Simulation summary

When Ta2F (Fmmm) is calculated with GGA-PBEsol, the ΔE$_f$ is -0.81 eV atom⁻¹.
When trigonal Ge$_3$Sb$_4$ (P31c) is calculated with GGA-PBEsol, the ΔE$_f$ is 0.20 eV atom⁻¹.
We ran r²SCAN on orthorhombic ZrTaSi$_2$ (Pmmm) (remark: doubtful: it includes the strain energy of another functional's geometry) and found that its ΔE$_f$ is -0.34 eV atom⁻¹.
We ran MACE-MPA-0+D3(BJ) (machine-learned potential) on rhombohedral In$_2$GaAlO$_6$ (R3) and found that its ΔE$_f$ is -2.20 eV atom⁻¹.
We ran rev-vdW-DF2 on FeB2N3 (R32) and found that its ΔE$_f$ is -0.52 eV atom⁻¹.
When Zr2SnPtS8 (C2/c) is calculated with GGA-PBE, the ΔE$_f$ is -0.90 eV atom⁻¹.
When tetragonal AgAu$_2$N (P4/mmm) is calculated with PET-OMat-S (machine-learned potential), the ΔE$_f$ is 0.68 eV atom⁻¹.
When trigonal CdNi$_2$Zn$_7$O$_{10}$ (P3m1) is calculated with PBE+U, the ΔE$_f$ is -1.49 eV atom⁻¹.
We ran rSCAN on TaWSe4 (P-3m1) (remark: doubtful: it includes the strain energy of another functional's geometry) and found that its ΔE$_f$ is -0.76 eV atom⁻¹.
We ran PBE+D3 on monoclinic InAlAsSb (Pm) (remark: doubtful: it includes the strain energy of another functional's geometry) and found that its ΔE$_f$ is -0.22 eV atom⁻¹.
We ran GGA-PBEsol on monoclinic ZrTa$_3$Si$_8$ (Cm) and found that its ΔE$_f$ is -0.45 eV atom⁻¹.
We ran LDA on orthorhombic Cs$_2$Au$_2$I$_3$Cl$_3$ (Fmm2) (remark: doubtful: it includes the strain energy of another functional's geometry) and found that its ΔE$_f$ is -1.05 eV atom⁻¹.
When trigonal SnZrSSe$_3$ (P3m1) is calculated with LDA (remark: doubtful: it includes the strain energy of another functional's geometry), the ΔE$_f$ is -0.97 eV atom⁻¹.
When orthorhombic Fe$_7$Pt$_8$Pd (Cmmm) is calculated with GGA-PBEsol, the ΔE$_f$ is -0.19 eV atom⁻¹.
When hexagonal ScBN$_2$ (P$\bar{6}$m2) is calculated with MACE-MPA-0 (machine-learned potential) (remark: doubtful: it includes the strain energy of another functional's geometry), the ΔE$_f$ is 0.13 eV atom⁻¹.
When orthorhombic CaMgO$_2$ (Imma) is calculated with GGA-PBE, the ΔE$_f$ is -2.73 eV atom⁻¹.
When rhombohedral Hf$_3$Si$_4$C$_3$Ge$_4$ (R3m) is calculated with LDA (remark: doubtful: it includes the strain energy of another functional's geometry), the ΔE$_f$ is 0.19 eV atom⁻¹.
We ran PBEsol+D3(BJ) on trigonal InGa$_3$TeSe$_3$ (P3m1) (remark: doubtful: it includes the strain energy of another functional's geometry) and found that its ΔE$_f$ is -0.40 eV atom⁻¹.
When cubic Ni$_2$PdSn (Fm$\bar{3}$m) is calculated with optB88-vdW, the ΔE$_f$ is -0.15 eV atom⁻¹.
We ran GGA-PBE on Fe2W (P63/mmc) (remark: doubtful) and found that its ΔE$_f$ is -0.03 eV atom⁻¹.
We ran r²SCAN on Co3Pd (P-6m2) (remark: doubtful: it includes the strain energy of another functional's geometry) and found that its ΔE$_f$ is 0.06 eV atom⁻¹.
We ran r²SCAN on ScInN2 (R-3m) and found that its ΔE$_f$ is -1.05 eV atom⁻¹.
We ran SevenNet-l3i5 (machine-learned potential) on orthorhombic ordered Zr$_{0.25}$Ti$_{0.75}$Si (Pmm2) (remark: doubtful: it relaxed to a cell whose proportions differ from the given one's by over 8%) and found that its ΔE$_f$ is -0.54 eV atom⁻¹.
When hexagonal NbP (P$\bar{6}$m2) is calculated with PET-OMat-S (machine-learned potential), the ΔE$_f$ is -0.99 eV atom⁻¹.
We ran GGA-PBE on hexagonal V$_3$WS$_4$Se$_4$ (P$\bar{6}$m2) (remark: doubtful: it includes the strain energy of another functional's geometry) and found that its ΔE$_f$ is -0.81 eV atom⁻¹.
We ran SCAN on trigonal WMo$_3$Se$_2$Te$_6$ (P3m1) (remark: doubtful: it includes the strain energy of another functional's geometry) and found that its ΔE$_f$ is -0.30 eV atom⁻¹.
We ran rev-vdW-DF2 on orthorhombic ZnSnSe$_2$ (Imma) and found that its ΔE$_f$ is -0.23 eV atom⁻¹.
We ran GGA-PBE on rhombohedral Hf$_2$CN (R$\bar{3}$m) and found that its ΔE$_f$ is -1.45 eV atom⁻¹.
We ran MACE-MPA-0 (machine-learned potential) on monoclinic ordered In$_{0.5}$Al$_{1.5}$O$_3$ (Cm) and found that its ΔE$_f$ is -2.74 eV atom⁻¹.
We ran LDA on K₂LiSbI₆ (Fm3̄m) and found that its ΔE$_f$ is -1.42 eV atom⁻¹.
When monoclinic InB$_5$AsSb$_5$ (Cm) is calculated with PET-OMAD-S (machine-learned potential), the ΔE$_f$ is 0.39 eV atom⁻¹.
We ran SevenNet-l3i5 (machine-learned potential) on orthorhombic ScInTe$_2$H$_2$ (Pmm2) (remark: doubtful: it relaxed to a cell whose proportions differ from the given one's by over 8%) and found that its ΔE$_f$ is -0.38 eV atom⁻¹.